First-principles data

rev-vdW-DF2//r2SCAN+rVV10 predicts that the removal of one surface atom as GeF(g) on H-passivated Ge(111) (one H per top Ge atom) in which 4.8 H/nm² have been swapped for F (periodic surface cell, 1.25 nm² in area) (remark: not checked against measurements; an upper bound) has a minimum removal energy over the sites sampled, any ligands coming from the surface of 3.73 eV.